formula  space group  system  functional  density of states within about 0.2 eV of the Fermi level [states/eV per atom]
YRhSb  F-43m  (1 1 0) facet, 9.1 Å film  r²SCAN  0.676